Computed values

Calculations on Ag2S3 (space group Fdd2) with PBEsol, with HSE06's band energies yield an electron transport relaxation time τe of 10 fs, a best-axis electron mobility from a full-matrix-element calculation of 34 cm² V⁻¹ s⁻¹, an abs(S) at ne = 10¹⁸ cm⁻³ (same model) of 510 uV/K, a DOS effective mass m*d of electrons with HSE06 band energies of 1.46 m_0 and a product of the electron mobility and the 3/2 power of the relative DOS effective mass of 42 cm² V⁻¹ s⁻¹.
With PBEsol, with HSE06's band energies, we obtain for orthorhombic CdCa2P2 (space group Cmc2_1) an electron transport relaxation time τe of 24 fs, an abs(S) at ne = 10¹⁸ cm⁻³ (same model) of 420 uV/K, a DOS effective mass m*d of electrons with HSE06 band energies of 0.70 m_0, a magnitude of the thermoelectric power α for hole doping of 10¹⁸ cm⁻³ within that model of 390 uV/K, a m*_DOS,h (HSE06 bands) of 0.62 m_0 and a product of the electron mobility and the 3/2 power of the relative DOS effective mass of 57 cm² V⁻¹ s⁻¹.
With PBEsol, with HSE06's band energies, we obtain for tetragonal GaZn2CuTe4 (space group I-42m) (remark: not converged) an electron transport relaxation time τe of 150 fs, a best-axis electron mobility from a full-matrix-element calculation of 2100 cm² V⁻¹ s⁻¹, a μe ⊥ c (tetragonal, trigonal or hexagonal) of 2100 cm² V⁻¹ s⁻¹, a product of the electron mobility and the 3/2 power of the relative DOS effective mass of 82 cm² V⁻¹ s⁻¹ and an electron mobility along the c axis of a tetragonal, trigonal or hexagonal crystal of 2000 cm² V⁻¹ s⁻¹.